With LDA, we obtain for a neutral missing Al atom (next to 9 Al and 3 Mo) in MoAl₅ (R3̄c) (48-atom simulation cell, Al-rich chemical potentials) (remark: doubtful: it includes the strain energy of another functional's geometry) a defect formation energy of 1.39 eV. With TPSS, we obtain for MgCdZn₂O₄ (Pm) (remark: doubtful: it includes the strain energy of another functional's geometry) an energy of formation of -1.62 eV/atom. Calculations on a (100)-oriented ordered Ge₀.₅Sn₀.₅O₂ surface (Cmmm) (9.8 Å slab) with PBEsol yield a calculated smallest direct gap of 0.510 eV. Calculations on Sn₂CdSeTe₂ (P2₁/m) with LDA (remark: doubtful: it includes the strain energy of another functional's geometry) yield an energy of formation of -0.26 eV/atom. Calculations on a (112̄0)-oriented NiCuAl₃ surface (P3m1) (4.1 Å slab) with PBEsol yield a mean distance to the nearest neighbour of 2.420 Å, a distance between the film's outermost nuclei of 2.216 Å and a shortest distance between two atoms of 2.403 Å. Calculations on a (112̄0)-oriented CoCu surface (P6̄m2) (7.4 Å slab) with PBEsol yield a mean distance to the nearest neighbour of 2.358 Å, a distance between the film's outermost nuclei of 6.114 Å and a shortest distance between two atoms of 2.295 Å. With SCAN, we obtain for Al₆As₂PSb₃ (P31m) a volume of 25.5 Å³/atom. With revPBE, we obtain for a Te-for-As substitution in Tl₃AsS₃ (R3m) (substitution level 1/4) (remark: doubtful: it includes the strain energy of another functional's geometry) a substitution energy of 1.48 eV. Calculations on a neutral C vacancy (next to 1 Si and 3 Zr) in ZrSiC2 (P3m1) (32-atom cell) with HSEsol yield a calculated widest gap near the Fermi level of 0.752 eV and a calculated gap between filled and empty levels of 0.197 eV. With GLLB-SC, we obtain for WSeTe (Pm) a calculated smallest direct gap of 1.401 eV. With PBEsol, we obtain for Cd₄Mg₄Se₃Te₅ (Pm) a mean electron mass of 0.13 m_e. Calculations on the (10-10) surface of Mg2ZnO3 (P-3m1) (10.4 Å film) with PBE+D3(BJ) yield an electron affinity of 3.86 eV. Calculations on LiNO₂ (Imm2) with PBE yield a highest zone-centre vibration of the computed cell of 1333 cm⁻¹. With WC, we obtain for a (110)-oriented B2 cobalt aluminide surface (4.0 Å slab) (remark: doubtful: it includes the strain energy of another functional's geometry) a surface energy of 2.51 J/m2. With PBE, we obtain for Mg₆P₂SbAs (C2/m) a volume of 24.3 Å³/atom. Calculations on a (001)-oriented GaAlS₃ surface (C2/m) (6.9 Å slab) with PET-OMat-S+D3(BJ) (machine-learned potential) yield a surface energy of 0.83 J/m2. With HSEsol, we obtain for a neutral P interstitial in Al4PAs3 (Amm2) (64-atom cell) a calculated widest gap near the Fermi level of 0.897 eV, a calculated gap between filled and empty levels of 0.661 eV, a net spin moment of the cell of 1 μB and a largest spin moment on one atom of 0.134 μB. With PBEsol, we obtain for a (110)-oriented TiVMnCo surface (P4mm) (4.1 Å slab) a density of states within about 0.2 eV of the Fermi level of 1.237 states/eV per atom, a spin polarisation near the Fermi level of -27.64 % and a largest spin moment on one atom of 1.304 μB. Calculations on a (010) slab of AlTaO₄ (aluminum tantalate) (Pbcn) (11.4 Å slab) with MACE-MPA-0+D3(BJ) (machine-learned potential) yield a surface energy of 1.42 J/m2. Calculations on the (311) surface of Ni (Fm-3m) (9.5 Å film) with LDA yield a net moment of 0.65 μB/atom. Calculations on cubic strontium titanate (Pm3̄m) with PBE yield a longitudinal speed of sound in a polycrystal of 7.971 km/s, a transverse speed of sound in a polycrystal of 4.677 km/s and an elastic Debye temperature of 669.6 K. Measurements on it find a longitudinal speed of sound of 8.03 km/s (perovskite structure, polycrystal), a transverse speed of sound of 4.77 km/s (perovskite, isotropic aggregate) and a Debye temperature of 689.6 K (perovskite, cubic, 298 K, from elastic constants, Hill average of single-crystal constants, ultrasonic pulse). With r²SCAN, we obtain for the (100) surface of Ga3Al2Sb5 (Imm2) (8.7 Å film) a surface energy of 0.60 J/m2. Calculations on a neutral Mn-on-Ti antisite defect in pyrophanite (manganese titanate) (supercell size: 40 atoms) with LDA yield a calculated widest gap near the Fermi level of 0.703 eV and a calculated gap between filled and empty levels of 0.703 eV. Calculations on a (100)-oriented ordered Ga₀.₂Al₀.₈Sb surface (Imm2) (6.5 Å slab) with PET-OMat-S (machine-learned potential) yield a surface energy of 0.54 J/m2.